Q: What does r2SCAN ΔSCF on r2SCAN+rVV10 geometries give for a Cl atom (bonded to Ti, and to Ru of the surface; one of 2 alike) of intact adsorbed TiCl4 on clean Ru(0001) (adsorbed at a surface density of 0.99 × 10¹⁴ per cm²) (remark: its lab check passed, but had no case like this)?
A: The Cl 2p3/2 XPS peak position on a Fermi-referenced binding-energy scale calibrated with one measured line is 198.49 eV.